Computed values

We ran hybrid DFT (HSE06) on Ge2Si in I-4m2, tetragonal and found that its computed lowest direct band-gap energy E_dir is 1.077 eV.
When the Au-Pd-In compound AuPd3In2 in Amm2, orthorhombic is calculated with DFT-LDA, the density of states within about 0.2 eV of the Fermi energy is 0.317 states/eV per atom.
When the strontium gold bismuth oxide Sr2AuBiO6 in C2/m, monoclinic (-0.8% biaxial strain parallel to (010)) is calculated with DFT (r2SCAN), the lattice constant a is 11.27 Å, the cell parameter along the b axis is 5.630 Å, the c-axis length is 5.113 Å, the ρ is 7.493 g/cm³, the mean distance to the closest neighbouring atom is 2.090 Å and the shortest Bi–neighbor distance in the first coordination shell is 2.036 Å.
We ran HLE17 on NaScPb2O6 in R3 (+0.5% biaxial strain in the (10-10) plane) and found that its computed lowest direct band-gap energy E_dir is 1.315 eV.